Calculated properties

| compound | space group | functional | result |
|---|---|---|---|
| Ca2Pd3Au | R-3m | r2SCAN | spin polarisation of the current, negative for the minority spin 0.00 %; lowest plasma frequency of any direction 3.90 eV; highest plasma frequency of any direction 4.89 eV; resistivity times mean free path 17.2 10⁻¹⁶ Ω m²; resistivity times mean free path, along the best axis 13.7 10⁻¹⁶ Ω m²; resistivity times mean free path, along the worst axis 19.7 10⁻¹⁶ Ω m² |
| ordered Hf<sub>0.5</sub>Zr<sub>0.5</sub>Mo | Fm-3m, #225 | r2SCAN | spin polarisation of the current, negative for the minority spin -4 %; lowest plasma frequency of any direction 7.90 eV; highest plasma frequency of any direction 7.90 eV; resistivity times mean free path 4.4 10⁻¹⁶ Ω m²; resistivity times mean free path, along the best axis 4.4 10⁻¹⁶ Ω m²; resistivity times mean free path, along the worst axis 4.4 10⁻¹⁶ Ω m² |
| MgAuSb | F-43m, #216 | r2SCAN | spin polarisation of the current, negative for the minority spin 0.00 %; lowest plasma frequency of any direction 2.58 eV; highest plasma frequency of any direction 2.58 eV; resistivity times mean free path 51.8 10⁻¹⁶ Ω m²; resistivity times mean free path, along the best axis 51.8 10⁻¹⁶ Ω m²; resistivity times mean free path, along the worst axis 51.8 10⁻¹⁶ Ω m² |
| Co<sub>2</sub>AsTe<sub>2</sub> | P6<sub>3</sub>/mmc, #194 | r²SCAN+rVV10 | spin polarisation of the current, negative for the minority spin 0.00 %; root-mean-square Fermi velocity 4.54 10⁵ m/s; lowest plasma frequency of any direction 2.35 eV; resistivity times mean free path 17.1 10⁻¹⁶ Ω m²; resistivity times mean free path, along the best axis 13.4 10⁻¹⁶ Ω m²; resistivity times mean free path, along the worst axis 39.2 10⁻¹⁶ Ω m² |
| TaAu<sub>3</sub> | P4/mmm, #123 | r2SCAN | spin polarisation of the current, negative for the minority spin 0.00 %; lowest plasma frequency of any direction 5.15 eV; highest plasma frequency of any direction 7.16 eV; resistivity times mean free path 9.1 10⁻¹⁶ Ω m²; resistivity times mean free path, along the best axis 7.7 10⁻¹⁶ Ω m²; resistivity times mean free path, along the worst axis 14.0 10⁻¹⁶ Ω m² |
| LiRu<sub>6</sub>P<sub>4</sub> | P-6m2, #187 | r2SCAN | spin polarisation of the current, negative for the minority spin 0.00 %; lowest plasma frequency of any direction 2.19 eV; highest plasma frequency of any direction 3.96 eV; resistivity times mean free path 20.6 10⁻¹⁶ Ω m²; resistivity times mean free path, along the best axis 11.0 10⁻¹⁶ Ω m²; resistivity times mean free path, along the worst axis 36.8 10⁻¹⁶ Ω m² |
| Ni<sub>3</sub>InSn<sub>2</sub> | P6/mmm, #191 | r2SCAN | spin polarisation of the current, negative for the minority spin 0.00 %; lowest plasma frequency of any direction 3.07 eV; highest plasma frequency of any direction 6.38 eV; resistivity times mean free path 16.8 10⁻¹⁶ Ω m²; resistivity times mean free path, along the best axis 9.6 10⁻¹⁶ Ω m²; resistivity times mean free path, along the worst axis 26.7 10⁻¹⁶ Ω m² |
| Sc<sub>5</sub>SbSe<sub>4</sub> | Immm, #71 | r2SCAN | spin polarisation of the current, negative for the minority spin 0.00 %; lowest plasma frequency of any direction 3.96 eV; highest plasma frequency of any direction 5.16 eV; resistivity times mean free path 13.6 10⁻¹⁶ Ω m²; resistivity times mean free path, along the best axis 11.2 10⁻¹⁶ Ω m²; resistivity times mean free path, along the worst axis 17.4 10⁻¹⁶ Ω m² |
| anti-rutile Ti<sub>2</sub>N | - | r2SCAN | spin polarisation of the current, negative for the minority spin 0.00 %; lowest plasma frequency of any direction 3.14 eV; highest plasma frequency of any direction 5.19 eV; resistivity times mean free path 13.0 10⁻¹⁶ Ω m²; resistivity times mean free path, along the best axis 7.4 10⁻¹⁶ Ω m²; resistivity times mean free path, along the worst axis 20.7 10⁻¹⁶ Ω m² |
| Ca<sub>4</sub>In<sub>2</sub>N | I4<sub>1</sub>/amd, #141 | r2SCAN | spin polarisation of the current, negative for the minority spin 0.00 %; lowest plasma frequency of any direction 1.44 eV; highest plasma frequency of any direction 2.95 eV; resistivity times mean free path 36.6 10⁻¹⁶ Ω m²; resistivity times mean free path, along the best axis 27.0 10⁻¹⁶ Ω m²; resistivity times mean free path, along the worst axis 125.5 10⁻¹⁶ Ω m² |
| α-Ti | P63/mmc | r2SCAN | spin polarisation of the current, negative for the minority spin 0.00 %; lowest plasma frequency of any direction 3.86 eV; highest plasma frequency of any direction 4.17 eV; resistivity times mean free path 11.8 10⁻¹⁶ Ω m²; resistivity times mean free path, along the best axis 10.2 10⁻¹⁶ Ω m²; resistivity times mean free path, along the worst axis 12.9 10⁻¹⁶ Ω m² |
| W<sub>3</sub>Ni<sub>3</sub>C | Fd-3m, #227 | r2SCAN | spin polarisation of the current, negative for the minority spin 0.00 %; lowest plasma frequency of any direction 1.91 eV; highest plasma frequency of any direction 1.91 eV; resistivity times mean free path 21.1 10⁻¹⁶ Ω m²; resistivity times mean free path, along the best axis 21.1 10⁻¹⁶ Ω m²; resistivity times mean free path, along the worst axis 21.1 10⁻¹⁶ Ω m² |
| BaAu<sub>2</sub>Sn<sub>2</sub> | P4/nmm, #129 | r²SCAN+rVV10 | spin polarisation of the current, negative for the minority spin 0.00 %; root-mean-square Fermi velocity 7.85 10⁵ m/s; lowest plasma frequency of any direction 3.67 eV; resistivity times mean free path 16.0 10⁻¹⁶ Ω m²; resistivity times mean free path, along the best axis 12.9 10⁻¹⁶ Ω m²; resistivity times mean free path, along the worst axis 30.6 10⁻¹⁶ Ω m² |
| Sr<sub>5</sub>Rh<sub>14</sub>B<sub>10</sub> | Fmmm, #69 | r2SCAN | spin polarisation of the current, negative for the minority spin 0.00 % |
| Mo<sub>2</sub>SbS<sub>2</sub> | P2<sub>1</sub>/m, #11 | r2SCAN | spin polarisation of the current, negative for the minority spin 0.00 %; lowest plasma frequency of any direction 1.28 eV; highest plasma frequency of any direction 4.02 eV; resistivity times mean free path 28.1 10⁻¹⁶ Ω m²; resistivity times mean free path, along the best axis 13.5 10⁻¹⁶ Ω m²; resistivity times mean free path, along the worst axis 88.9 10⁻¹⁶ Ω m² |
| Hf4CN | P-3m1 | r2SCAN | spin polarisation of the current, negative for the minority spin 16 %; lowest plasma frequency of any direction 3.06 eV; highest plasma frequency of any direction 3.91 eV; resistivity times mean free path 13.8 10⁻¹⁶ Ω m²; resistivity times mean free path, along the best axis 11.8 10⁻¹⁶ Ω m²; resistivity times mean free path, along the worst axis 21.0 10⁻¹⁶ Ω m² |
| Pd<sub>2</sub>BiTe | P-6m2, #187 | r2SCAN | spin polarisation of the current, negative for the minority spin 0.00 %; lowest plasma frequency of any direction 4.78 eV; highest plasma frequency of any direction 5.46 eV; resistivity times mean free path 13.4 10⁻¹⁶ Ω m²; resistivity times mean free path, along the best axis 12.7 10⁻¹⁶ Ω m²; resistivity times mean free path, along the worst axis 15.0 10⁻¹⁶ Ω m² |
| Sr<sub>4</sub>Nb<sub>5</sub>O<sub>15</sub> | C2/m, #12 | r2SCAN | spin polarisation of the current, negative for the minority spin 0.00 %; lowest plasma frequency of any direction 3.59 eV; highest plasma frequency of any direction 3.73 eV; resistivity times mean free path 21.7 10⁻¹⁶ Ω m²; resistivity times mean free path, along the best axis 20.8 10⁻¹⁶ Ω m²; resistivity times mean free path, along the worst axis 22.7 10⁻¹⁶ Ω m² |
| BaSrZrNbO6 | F-43m | r2SCAN | spin polarisation of the current, negative for the minority spin 0.00 %; lowest plasma frequency of any direction 3.46 eV; highest plasma frequency of any direction 3.46 eV; resistivity times mean free path 21.8 10⁻¹⁶ Ω m²; resistivity times mean free path, along the best axis 21.8 10⁻¹⁶ Ω m²; resistivity times mean free path, along the worst axis 21.8 10⁻¹⁶ Ω m² |
| Sr<sub>2</sub>Pd | Pnma, #62 | r²SCAN+rVV10 | spin polarisation of the current, negative for the minority spin 0.00 %; root-mean-square Fermi velocity 3.94 10⁵ m/s; lowest plasma frequency of any direction 1.95 eV; resistivity times mean free path 44.8 10⁻¹⁶ Ω m²; resistivity times mean free path, along the best axis 38.1 10⁻¹⁶ Ω m²; resistivity times mean free path, along the worst axis 54.8 10⁻¹⁶ Ω m² |
| K<sub>2</sub>BaBi<sub>3</sub>O<sub>9</sub> | P-3m1, #164 | r2SCAN | spin polarisation of the current, negative for the minority spin 0.00 %; lowest plasma frequency of any direction 3.02 eV; highest plasma frequency of any direction 3.52 eV; resistivity times mean free path 49.3 10⁻¹⁶ Ω m²; resistivity times mean free path, along the best axis 45.2 10⁻¹⁶ Ω m²; resistivity times mean free path, along the worst axis 60.3 10⁻¹⁶ Ω m² |
| Mg<sub>3</sub>Ag | P6<sub>3</sub>/mmc, #194 | r2SCAN | spin polarisation of the current, negative for the minority spin 0.00 %; lowest plasma frequency of any direction 6.99 eV; highest plasma frequency of any direction 7.06 eV; resistivity times mean free path 11.7 10⁻¹⁶ Ω m²; resistivity times mean free path, along the best axis 11.5 10⁻¹⁶ Ω m²; resistivity times mean free path, along the worst axis 11.7 10⁻¹⁶ Ω m² |
| SrAu3Al3 | Pmmn | r2SCAN | spin polarisation of the current, negative for the minority spin 0.00 %; lowest plasma frequency of any direction 3.40 eV; highest plasma frequency of any direction 5.83 eV; resistivity times mean free path 17.7 10⁻¹⁶ Ω m²; resistivity times mean free path, along the best axis 11.9 10⁻¹⁶ Ω m²; resistivity times mean free path, along the worst axis 31.6 10⁻¹⁶ Ω m² |
| Pd<sub>4</sub>Ag<sub>3</sub> | R-3m, #166 | r2SCAN | spin polarisation of the current, negative for the minority spin 0.00 %; lowest plasma frequency of any direction 4.97 eV; highest plasma frequency of any direction 6.35 eV; resistivity times mean free path 9.1 10⁻¹⁶ Ω m²; resistivity times mean free path, along the best axis 7.3 10⁻¹⁶ Ω m²; resistivity times mean free path, along the worst axis 17.9 10⁻¹⁶ Ω m² |
| MgPd<sub>4</sub>Pt | Cmmm, #65 | r2SCAN | spin polarisation of the current, negative for the minority spin 0.00 %; lowest plasma frequency of any direction 4.06 eV; highest plasma frequency of any direction 4.67 eV; resistivity times mean free path 10.4 10⁻¹⁶ Ω m²; resistivity times mean free path, along the best axis 9.4 10⁻¹⁶ Ω m²; resistivity times mean free path, along the worst axis 12.5 10⁻¹⁶ Ω m² |
| CaRhAs<sub>2</sub> | Pnma, #62 | r²SCAN+rVV10 | spin polarisation of the current, negative for the minority spin 0.00 %; root-mean-square Fermi velocity 4.03 10⁵ m/s; lowest plasma frequency of any direction 1.41 eV; resistivity times mean free path 23.7 10⁻¹⁶ Ω m²; resistivity times mean free path, along the best axis 16.0 10⁻¹⁶ Ω m²; resistivity times mean free path, along the worst axis 95.6 10⁻¹⁶ Ω m² |
| Ca2Ga | C2/m | r2SCAN | spin polarisation of the current, negative for the minority spin 0.00 %; lowest plasma frequency of any direction 2.21 eV; highest plasma frequency of any direction 3.14 eV; resistivity times mean free path 27.8 10⁻¹⁶ Ω m²; resistivity times mean free path, along the best axis 20.3 10⁻¹⁶ Ω m²; resistivity times mean free path, along the worst axis 34.2 10⁻¹⁶ Ω m² |
| ScPtAl | Pnma | r2SCAN | spin polarisation of the current, negative for the minority spin 0.00 %; lowest plasma frequency of any direction 2.83 eV; highest plasma frequency of any direction 4.23 eV; resistivity times mean free path 17.9 10⁻¹⁶ Ω m²; resistivity times mean free path, along the best axis 14.8 10⁻¹⁶ Ω m²; resistivity times mean free path, along the worst axis 29.9 10⁻¹⁶ Ω m² |
| Ti3Si2 | P4/mbm | r2SCAN | spin polarisation of the current, negative for the minority spin 0.00 %; lowest plasma frequency of any direction 2.91 eV; highest plasma frequency of any direction 4.33 eV; resistivity times mean free path 13.0 10⁻¹⁶ Ω m²; resistivity times mean free path, along the best axis 8.2 10⁻¹⁶ Ω m²; resistivity times mean free path, along the worst axis 18.5 10⁻¹⁶ Ω m² |
| Pt2In3 | P-3m1 | r²SCAN+rVV10 | spin polarisation of the current, negative for the minority spin 0.00 %; root-mean-square Fermi velocity 10.49 10⁵ m/s; lowest plasma frequency of any direction 4.21 eV; resistivity times mean free path 18.4 10⁻¹⁶ Ω m²; resistivity times mean free path, along the best axis 15.6 10⁻¹⁶ Ω m²; resistivity times mean free path, along the worst axis 28.7 10⁻¹⁶ Ω m² |
| SnSe<sub>3</sub> | P2<sub>1</sub>/m, #11 | r²SCAN+rVV10 | spin polarisation of the current, negative for the minority spin 0.00 %; root-mean-square Fermi velocity 3.63 10⁵ m/s; lowest plasma frequency of any direction 0.93 eV; resistivity times mean free path 119.1 10⁻¹⁶ Ω m²; resistivity times mean free path, along the best axis 87.7 10⁻¹⁶ Ω m²; resistivity times mean free path, along the worst axis 209.3 10⁻¹⁶ Ω m² |
| YNb2Al4 | I4/mmm | r2SCAN | spin polarisation of the current, negative for the minority spin 0.00 %; lowest plasma frequency of any direction 3.42 eV; highest plasma frequency of any direction 4.18 eV; resistivity times mean free path 18.5 10⁻¹⁶ Ω m²; resistivity times mean free path, along the best axis 14.2 10⁻¹⁶ Ω m²; resistivity times mean free path, along the worst axis 21.9 10⁻¹⁶ Ω m² |